- capacitor stack at 0 V (film: wurtzite Al₀.₈₆Sc₀.₁₄N (0001), both electrodes: Co (0001)), 8-cation-layer film, minority cations ordered in zigzag chains, hcp-Co electrodes strained to the film lattice, monodomain model with sharp interfaces: RPBE on r²SCAN+rVV10 geometries (remark: the same calculation in HSE06 missed its lab check; an electrode reconstructed) Φ_n (P pointing away from the interface) 1.65 eV, electron injection barrier at the electrode to which the polarization points 1.87 eV, hole Schottky barrier height with polarization pointing away from the interface 1.87 eV, hole injection barrier at the electrode to which the polarization points 1.65 eV
- zero-bias junction of FE Hf₀.₅Zr₀.₅O₂(001) (Pca2_1) with Ti-terminated TiN(111) on both sides, thickness 8 cation planes, ordered alloy, NaCl-type TiN strained to the film, abrupt single-domain model, cubic fluorite as the polarization reference, top interface with 1/2 additional N per outermost cation, polarization down (away from the top): PBEsol with a finer k-mesh on r²SCAN+rVV10 geometries (remark: the same calculation in HSE06 missed its lab check; the film became distorted at an interface) electron injection barrier at the electrode to which the polarization points 0.29 eV
- wurtzite-phase Al₀.₇₅Y₀.₂₅N (0001) layer between two grounded N-terminated ZrN (111) contacts, 8-cation-layer film, minority cations ordered in zigzag chains, rocksalt ZrN electrodes strained to the film lattice, monodomain: PBEsol on r²SCAN+rVV10 geometries (remark: the same calculation in HSE06 missed its lab check; an electrode reconstructed; an interface reacted) Φ_n (P pointing away from the interface) 2.40 eV, electron injection barrier at the electrode to which the polarization points 1.65 eV, hole Schottky barrier height with polarization pointing away from the interface 0.36 eV, hole injection barrier at the electrode to which the polarization points 1.11 eV
- monoclinic P21/c HfO₂ (001) film sandwiched between short-circuited Ru(0001) electrodes, 8 cation planes thick, clamped to the polar phase's lattice, twofold axis a along the polar phase's long axis, hcp Ru strained to fit the film, abrupt single-domain model: TASK on r²SCAN+rVV10 geometries (remark: the same calculation in HSE06 missed its lab check; the electrode is strained by up to 6.4%) Schottky barrier for electrons, averaged over the two electrodes 1.90 eV, hole barrier height averaged over both interfaces 3.59 eV